Calculated properties

SiO<sub>2</sub> on pseudomorphic Si<sub>0.75</sub>Ge<sub>0.25</sub>(110) with the in-plane lattice constant of Si, Si dangling bond (backed by three Si, a centre of the Pb family) with added Cl near the interface, at a depth of 1.0 Å in the Si<sub>0.75</sub>Ge<sub>0.25</sub> from interface 1 by HISS (remark: one site in one model; the site was built around H, so may be tight; a lower structure may be missing; not checked against measurements) => passivation reaction energy (negative if exothermic) exchanging atoms with Cl2 molecules (Fermi level at mid-gap of Si0.75Ge0.25) -2.57 eV, passivation reaction energy (negative if exothermic) from HCl, releasing 1/2 H2 (Fermi level at mid-gap of Si0.75Ge0.25) -1.56 eV
an O vacancy with added Cl near the interface of amorphous HfO2 on amorphous InGaZnO4, 5.7 Å into the amorphous HfO2 from interface 1 by HISS (remark: one site in one model; a lower structure may be missing; the passivant doesn't stay bonded at the defect; includes a wider rearrangement of the stack; its depth differs with its charge; not checked against measurements) => passivation reaction energy (negative if exothermic) exchanging atoms with Cl2 molecules (Fermi level at mid-gap of amorphous InGaZnO4) -0.27 eV, passivation reaction energy (negative if exothermic) from HCl, releasing 1/2 H2 (Fermi level at mid-gap of amorphous InGaZnO4) 0.75 eV
defect complex of an oxygen vacancy and an added chlorine atom near the a-Al<sub>2</sub>O<sub>3</sub>/a-SiO<sub>2</sub> heterointerface, 1.2 Å into the a-Al<sub>2</sub>O<sub>3</sub> from interface 1 by HSE06 (remark: one site in one model; a nearby site is lower; a lower state of another sort isn't counted; includes a wider rearrangement of the stack; a lower structure may be missing; not checked against measurements) => passivation reaction energy (negative if exothermic) exchanging atoms with Cl2 molecules (Fermi level at mid-gap of amorphous Al2O3) -1.71 eV, passivation reaction energy (negative if exothermic) from HCl, releasing 1/2 H2 (Fermi level at mid-gap of amorphous Al2O3) -0.73 eV
Ge dangling bond (backed by three O) after Cl addition, near the GeO<sub>2</sub>/Ge(001) interface, 3.6 Å into the a-GeO<sub>2</sub> from interface 2 by r²SCAN (remark: one site in one model; a nearby site is lower; a lower state of another sort isn't counted; the site was built around H, so may be tight; a lower structure may be missing; not checked against measurements) => passivation reaction energy (negative if exothermic) exchanging atoms with Cl2 molecules (Fermi level at mid-gap of Ge) -2.18 eV, passivation reaction energy (negative if exothermic) from HCl, releasing 1/2 H2 (Fermi level at mid-gap of Ge) -1.22 eV
N vacancy plus Cl close to the interface between SiO<sub>2</sub> and a polar face of GaN, d = 1.3 Å into GaN, interface 1: Ga-polar GaN(0001)/SiO<sub>2</sub> by HISS (remark: one site in one model; the defect moves or rebonds away from this site; includes a wider rearrangement of the stack; a lower state of another sort isn't counted; its rebonding leaves an atom further out short of a bond; not checked against measurements) => passivation reaction energy (negative if exothermic) exchanging atoms with Cl2 molecules (Fermi level at mid-gap of GaN) -1.01 eV, passivation reaction energy (negative if exothermic) from HCl, releasing 1/2 H2 (Fermi level at mid-gap of GaN) 0.01 eV